First-principles data

When unstrained Fe0.5Ni0.5 (alloy, Fm-3m) is measured, the ordered moment is 2.54 μB (single crystal, for Fe, 300 K, disordered, neutron scattering). At the GGA-PBEsol level, NiFe (R-3m) (-0.5% uniaxial strain along [0001]) shows an average DOS within approximately ±0.2 eV of the Fermi level of 0.898 states/eV per atom, a mean magnitude of the group velocity on the Fermi surface of 3.516 10⁵ m/s, a DOS spin polarization near EF of -48.39 %, a largest local spin magnetic moment μ_spin of 2.428 Bohr magnetons, an energy relative to the unstrained structure of 0.399 meV/atom and a uniaxial stress (+ tensile, − compressive) of -1.895 GPa.

At the GGA-PBEsol level, a nanosheet of NbVS4 (+1% biaxial strain in its plane) shows an average DOS within approximately ±0.2 eV of the Fermi level of 0.830 states/eV per atom, a DOS spin polarization near EF of -14.14 % and a largest local spin magnetic moment μ_spin of 0.345 Bohr magnetons.

At the MS2 level, SrPd2Sb2 (I4/mmm) (on the lattice of SrPd2Ge2) shows an average DOS within approximately ±0.2 eV of the Fermi level of 0.313 states/eV per atom.

At the AM05 level, tetragonal Ru2MoTi (#123) shows an average DOS within approximately ±0.2 eV of the Fermi level of 0.730 states/eV per atom and a mean magnitude of the group velocity on the Fermi surface of 4.533 10⁵ m/s.

At the r²SCAN level, tetragonal HfTiCN (#123) shows an average DOS within approximately ±0.2 eV of the Fermi level of 0.299 states/eV per atom and a mean magnitude of the group velocity on the Fermi surface of 6.710 10⁵ m/s.

According to PBEsol+SOC, cubic lutetium(III) nitride (#225) has an average DOS within approximately ±0.2 eV of the Fermi level of 0.041 states/eV per atom.

At the GGA-PBEsol level, Si5C3Ge2 (I-4m2) (+1.2% uniaxial strain along [001]) shows an average DOS within approximately ±0.2 eV of the Fermi level of 0.230 states/eV per atom and a uniaxial stress (+ tensile, − compressive) of 2.045 GPa.

According to PW91, orthorhombic Al2Ni (#71) has an average DOS within approximately ±0.2 eV of the Fermi level of 0.263 states/eV per atom and a mean magnitude of the group velocity on the Fermi surface of 7.799 10⁵ m/s.

According to r²SCAN, tetragonal CGSe (#123) has an average DOS within approximately ±0.2 eV of the Fermi level of 0.386 states/eV per atom and a mean magnitude of the group velocity on the Fermi surface of 7.568 10⁵ m/s.

According to r²SCAN, α-Sn (Fd-3m) has an average DOS within approximately ±0.2 eV of the Fermi level of 0.024 states/eV per atom.

According to GGA-PBE, TaMoN2 (P-3m1) has an average DOS within approximately ±0.2 eV of the Fermi level of 0.403 states/eV per atom and a mean magnitude of the group velocity on the Fermi surface of 5.996 10⁵ m/s.

According to WC, rhombohedral NbTiSi2 (#166) has an average DOS within approximately ±0.2 eV of the Fermi level of 0.590 states/eV per atom and a mean magnitude of the group velocity on the Fermi surface of 3.580 10⁵ m/s.

At the PBE+D3(BJ) level, ZrReS4 (P-6m2) shows an average DOS within approximately ±0.2 eV of the Fermi level of 0.588 states/eV per atom.

According to LDA, orthorhombic Sn8AgPd (#21) has an average DOS within approximately ±0.2 eV of the Fermi level of 0.455 states/eV per atom.

According to r²SCAN, monoclinic ZnNa6Ge2 (#12) has an average DOS within approximately ±0.2 eV of the Fermi level of 0.042 states/eV per atom.

According to LDA, trigonal W3NbCN3 (#156) has an average DOS within approximately ±0.2 eV of the Fermi level of 0.385 states/eV per atom.